1. bare W(110) vs. amorphous Si₃N₄ (4.3 nm⁻² NH₂, 4.3 nm⁻² NH), initial uptake of tricarbonyl(cycloheptatriene)molybdenum after the inhibitor (dimethylamino)trimethylsilane (100 Pa; a full layer wherever it stays), precursor at 10 Pa: transition-state theory on r2SCAN+rVV10 (no better than guessing on published processes) (remark: this method missed its lab check on sticking probabilities; first steps on ideal surfaces, not a film's selectivity; one patch of a glass that a learned potential made; the slab has a lower form; this approach missed its lab check on selectivity; uptake on W(110) is rough) log10 of the relative uptake rate on W(110) versus Si₃N₄ at 150 °C -1.4, log10 of the relative uptake rate on W(110) versus Si₃N₄ at 250 °C -1.7, log10 of the relative uptake rate on W(110) versus Si₃N₄ at 350 °C -1.9